DFT results

With scalar-relativistic Hartree-Fock, we obtain for an isolated system of one neutral platinum atom and one neutral mercury atom (lowest-energy state found, with respect to the isolated atoms) (remark: not checked against measurements) an interaction energy (0.45 Å apart) of 8162.9 eV, an interaction energy (0.5 Å apart) of 5654.4 eV, an interaction energy (0.6 Å apart) of 2937.9 eV, an interaction energy (0.7 Å apart) of 1646.2 eV, an interaction energy (0.8 Å apart) of 962.7 eV and an interaction energy (0.9 Å apart) of 582.4 eV.

Calculations on the reaction H* + H* → H2(g) (recombinative desorption; both atoms leave one Ge atom) with both atoms from the first of two neighbouring top atoms that aren't dimerised (GeH-H and GeH-H) on H-passivated Ge(001)-(2×1) with −1.5% biaxial in-plane strain (2.48 nm² simulation cell) with ωB97M-V//r2SCAN+rVV10 with a CCSD(T) cluster correction (remark: not checked against measurements) yield a reaction energy (to the separated products) of 1.12 eV and a reaction energy (to the adsorbed products, before desorption) of 1.24 eV.

With PBEsol ΔSCF on HSE06 geometries, we obtain for a Ga atom (bonded to 3 N at 1.90 to 1.93 Å; 1.9 Å from the defect's centre; 0.8 Å into the GaN from the interface at the Ga face (0001) of GaN) at an N vacancy (charge +1; 1.4 Å into the GaN from the interface at the Ga face (0001) of GaN) in a stack of GaN capped with Si3N4 on its polar surfaces (remark: atoms' shifts narrowly missed their lab check; one small model of the interface) a core-level Ga 2p binding-energy shift (relative to the mean line inside the GaN without the defect) of 0.52 eV, an initial-state part of the Ga 2p shift (relative to the mean line inside the GaN without the defect) of 0.87 eV and a final-state (screening) part of the Ga 2p shift (relative to the mean line inside the GaN without the defect) of -0.35 eV.

Calculations on the elementary step CH4* + * → CH3* + H* on Ru(0001) with RPBE//rev-vdW-DF2 (remark: the reactant is unbound in this method, so this means little) yield an activation barrier from the adsorbed reactant of 0.97 eV.

Calculations on SiH2Cl on Si-terminated CoSi2(111) with 16.1 preadsorbed Si atoms per nm² (periodic surface cell of 1.12 square nanometres) with r2SCAN+rVV10//rev-vdW-DF2 (remark: the same calculation in rev-vdW-DF2 missed its lab check on clean surfaces) yield a formation energy (against SiH4(g), HCl(g) and H2(g)) of -1.62 eV and a change in adsorption energy from the clean surface (positive if weaker) of 0.27 eV.

With ωB97M-V//r2SCAN+rVV10, we obtain for the reaction CH3(g) + H* → CH4(g) (abstraction by a radical) at a surface Si atom at a step's edge on H-terminated 4H-SiC(000-1) with bilayer steps (2.62 nm² simulation cell) (remark: not checked against measurements) an adsorption energy before reaction (negative if bound) of -0.15 eV, a reaction energy (from the separated reactants to the separated products) of -0.71 eV, a reaction energy (from the separated reactants to the adsorbed products, before desorption) of -0.88 eV and a desorption energy of the gaseous product of 0.17 eV.

With r2SCAN, we obtain for N on O's site in amorphous Ga-Zn oxide (Ga:Zn = 2:1) (charge +1, as N bonded to an O, with O bonded to Zn at 1.95 Å, Ga at 1.99 Å, and N bonded to Ga at 1.91 Å, Ga at 1.94 Å, Zn at 2.09 Å) (remark: a learned potential made the glass) a O-N bond length of 1.535 Å, a highest harmonic wavenumber of the defect's atoms, with the host held of 754 cm-1, a Bader charge of that O of -0.88 e and a Bader charge of that N of -0.93 e.

With HSE06, we obtain for a defect pair of a substitutional lanthanum impurity at the hafnium site and the oxygen vacancy (La_{Hf}–V_{O}) in monoclinic hafnium(IV) oxide (oxygen site having 3 hafnium neighbours, mean distance 2.08 Å, excess of spin-up over spin-down worth 1 μB at charge +2 and 0 μB at charge +1) (remark: such values missed their lab check) an effective phonon energy (charge +2, along the +2/+1 configuration coordinate) of 24 meV, a relaxation energy (charge +1, from the geometry of charge +2) of 1.46 eV, a Huang Rhys factor (charge +1, from the geometry of charge +2) of 42, an effective phonon energy (charge +1, along the +2/+1 configuration coordinate) of 31 meV and an emission width at 0 K (electron capture at charge +2) of 0.57 eV.

Calculations on cyclo[CH2CH2CH2CH2CH2CH2] adsorbed on Si-terminated C54-TiSi2(111) with r2SCAN+rVV10//rev-vdW-DF2 (remark: the same calculation in rev-vdW-DF2 missed its lab check on binding energies) yield a harmonic free energy of adsorption at 10 Pa (200 °C) of 0.67 eV, a harmonic free energy of adsorption at 10 Pa (300 °C) of 0.89 eV and a harmonic free energy of adsorption at 10 Pa (400 °C) of 1.10 eV.

Calculations on cleavage through a sheet of interstitial H in the (01-12) plane of Al2O3 (R-3c) (corundum-type structure, 8.2 H per nm² or 2 per primitive cell of the plane, neutral cell, cut between atomic planes 1.35 Å apart, with O outermost on both sides) with r2SCAN yield a traction (at a rigid opening of 2.2 Å) of 3.21 GPa.

Calculations on the reaction PtCl2(CO)2* + Si* → PtCl(CO)2* + SiCl* on Si-terminated PtSi(011) (axes b < a < c) with RPBE//rev-vdW-DF2 (remark: this method puts whole depositions too far uphill; a pose with a barely broken bond is lower; a bond is so stretched that an adsorbate may be little more than its pieces) yield a reaction energy (each species adsorbed separately) of -1.36 eV.

With ωB97M-V//PBE0-D3(BJ), we obtain for the gas-phase reaction Ir(guan)3 → Ir(guan)2 + guan (guan: N,N'-diisopropyl-2-dimethylamidoguanidinato) (remark: not checked against measurements) a bond dissociation enthalpy at 298 K of 298.0 kJ/mol, a Gibbs energy of reaction at 298 K and 1 bar of 214 kJ/mol, a Gibbs energy of reaction at 500 K and 1 bar of 159 kJ/mol and a Gibbs energy of reaction at 700 K and 1 bar of 104 kJ/mol.

With PBEsol, we obtain for anatase TiO2 with 1 Be for Ti and 2 interstitial H in 16 formula units (lowest arrangement found, stress-free, space group P1, the ideal anatase cell's axes a ≤ b, single domain at 0 K and fixed strain) (remark: the same calculation in r2SCAN+rVV10 missed its lab check) a permittivity between fields of ±1 MV/cm (along b) of 63.4, a polarization induced by 1 MV/cm (along b, in the stiffer sense) of 5.19 μC/cm², an energy density stored at 1 MV/cm (along b, in the stiffer sense) of 2.54 J/cm³, a polarization induced by 1 MV/cm (along b, in the softer sense) of 5.85 μC/cm² and an energy density stored at 1 MV/cm (along b, in the softer sense) of 2.96 J/cm³.

With RPBE//r2SCAN+rVV10, we obtain for the reaction O-InMe2* + O3 → O-InMe(OOOMe)* (oxidant's insertion; following O-H* + InMe3 → O-InMe2* + CH4; the grafted In is bonded to one O and one OH of the surface) on α-cristobalite SiO2(101) with 4.9 single silanols per nm² (1.63 nm² cell) (remark: not checked against measurements; the surface has already gained unpaired spins) an adsorption energy before reaction (negative if bound) of -0.08 eV.

With ωB97M(2)//PBE0-D3(BJ), we obtain for the gas-phase reaction GaH2(NEtMe) → GaH2(NHMe) + C2H4 (remark: not checked against measurements) a reaction enthalpy at 298 K of 80.6 kJ/mol.

Calculations on gaseous Pt(CO)4 (name: tetracarbonylplatinum) with binary-encounter-Bethe (BEB) theory on Hartree-Fock orbitals with an ωB97M-V threshold (remark: not checked against measurements; Hartree-Fock's electronic state may differ from DFT's) yield a total electron-impact ionization cross section at 10 eV of 0.299 Å², a total electron-impact ionization cross section at 12 eV of 1.02 Å², a total electron-impact ionization cross section at 15 eV of 2.17 Å², a total electron-impact ionization cross section at 20 eV of 4.31 Å², a total electron-impact ionization cross section at 30 eV of 9.16 Å² and a total electron-impact ionization cross section at 50 eV of 13.9 Å².